First-principles data

1. AsCoFeLaN in Cmc21, no. 36: DFT-PBEsol (remark: doubtful) mean nearest-neighbor distance d_NN(Fe) 1.766 angstrom